We ran GGA-PBE on Pt4GeSi3 (R3m) and found that its density of states within about 0.2 eV of the Fermi level is 0.212 states/eV per atom.
When RhNiMo₆ (Pm3̄) (biaxially strained by +1% in the (110) plane) is calculated with GGA-PBE, the density is 10.08 g/cm³, the mean distance to the nearest neighbour is 2.524 Å, the shortest distance from Ni to its first shell of neighbours is 2.748 Å, the longest distance from Ni to its first shell of neighbours is 2.775 Å and the strain normal to the (110) plane is -0.977 %.
We ran r²SCAN on AlGaP₂ (Cm) and found that its mean distance from the P site to its 4 nearest neighbours is 2.366 Å.
When SiGe (P3m1) (-0.75% biaxial strain in the (0001) plane) is calculated with GGA-PBEsol, the volume is 21.2 Å³ per atom.
When HgNiF₃ (Pm3̄m) (spins antiparallel between neighbouring (111) planes) is calculated with HSE, the largest spin moment on one atom is 1.763 μB.
As measured, unstrained SrF2 (Pnma) has a refractive index of 1.482 (at 589 nm, 9-coordinate polymorph). As measured, unstrained SrF2 (fluorite, Fm-3m) has an electronic permittivity of 2.07. We ran GGA-PBE on SrF2 (Pnma) (+3.6% shear strain between [001] and [010]) and found that its lowest optical phonon at the zone centre (negative if imaginary) is 52.65 cm⁻¹, its mean electronic relative permittivity is 2.368 and its long-wavelength refractive index (mean over directions) is 1.539.
When rock-salt PbSe (Fm3̄m) (Pnma starting geometry) is calculated with PET-MAD-S 1.6 (machine-learned potential) (remark: doubtful: it includes the strain energy of another functional's geometry), the energy relative to the rocksalt structure is -0.11 meV/atom.
When Ir2GaPb (P-6m2) is calculated with r²SCAN (remark: doubtful), the density of states within about 0.2 eV of the Fermi level is 0.396 states/eV per atom.